Simulation summary

r2SCAN+rVV10 gives BiIn2SnSe4 in #10 a Se-4p N(EF) per eV per Se atom of 0.24.

r2SCAN+rVV10 gives Sr3CaY3Te8 in #166 a principal component of the electric field gradient at the strontium site of 1.46 ×10²¹ V/m², a ηQ(Sr) of 0.25, a modulus of the strontium nuclear quadrupole coupling e²Qq/h of 10.8 MHz, a highest NQR transition frequency for Sr of 1.79 MHz, a principal component of the electric field gradient at the calcium site of 0.07 ×10²¹ V/m² and a ηQ(Ca) of 0.00.